Computed values

Si_2Ge≡Ge• dangling bond with added F, near the SiO2/relaxed Si0.5Ge0.5(001) interface, Si0.5Ge0.5 side of interface 1, d = 0.9 Å
functional: hybrid DFT (HSE06)
remark: one site in one model; shallow levels aren't counted; a lower structure may be missing
thermodynamically stable charge state for all Fermi levels in the Si0.5Ge0.5 gap: 0.00 e